DFT results

Formula  Case  Functional  Remark  Impurity segregation energy with respect to a substitutional lattice site in bulk NiSi2 (negative if bound) [eV]
Al substituting for Si at the Σ5 (310)[001] symmetric tilt grain boundary in fluorite NiSi2  substituting for Si 2.7 Å from the boundary plane, one solute atom per 0.92 nm²  r2SCAN meta-GGA  not checked against measurements  0.25